Calculated properties

compound & symmetry & theory & remark & result \\
\hline
Ba4SiGeS4Se4 & Pm & r²SCAN & - & hole mass (harmonic mean over directions) 0.859 m_e; highest zone-centre vibration of the computed cell 519.1 cm⁻¹; energy of mixing from Ba2SiS2Se2 and Ba2GeS2Se2 in the P21/m structure 0.550 meV/atom \\
monoclinic ZnCdAl$_4$O$_8$ & C2/m & PBEsol & doubtful & hole mass (harmonic mean over directions) 1.685 m_e \\
Li2YGaTe4 & I-4 & HSE06 & doubtful & hole mass (harmonic mean over directions) 3.125 m_e \\
monoclinic K$_5$H$_3$F$_2$ & C2/m & r²SCAN & doubtful & hole mass (harmonic mean over directions) 1.964 m_e \\